{"compound": "Au2Pb", "space_group": "Fd-3m", "system": "In substituting for Au, 1 in 16", "method": "GGA-PBE", "remark": "doubtful", "⟨d⟩ from the doped site to its 6 NNs [Å]": 2.851}
{"compound": "monoclinic ordered Sb2Se1.5Te1.5", "space_group": "C2/m, monoclinic", "system": "(010) slab, film thickness 4.1 Å", "method": "GGA-PBE", "remark": "doubtful: it includes the strain energy of another functional's geometry", "specific surface energy [J/m^2]": 0.2}
{"compound": "SnGe", "space_group": "P-3m1", "method": "r²SCAN+D3(BJ)", "DOS within ~0.4 eV of E_F [states/eV per atom]": 0.045}
{"compound": "Ge6SiC", "space_group": "P3m1", "system": "(11-20) surface, 9.6 Å film", "method": "r2SCAN meta-GGA", "ionization potential [eV]": 4.6}